Calculated properties

According to PET-OMAD-S (machine-learned potential), Ga4P3N (R3m) has a ΔE_f of -0.28 eV atom⁻¹.